Simulation summary

Formula  Space group  Case  Functional  Result
CsF6MnRb  No. 216  Fe_Mn center, 1 out of 4  DFT-PBEsol  cell spin magnetic moment 11 Bohr magnetons; largest on-site spin moment 2.697 Bohr magnetons
Ag2AsK4Sb  No. 38  -  SevenNet-l3i5 (machine-learned potential)  formation energy from the elements -0.43 eV per atom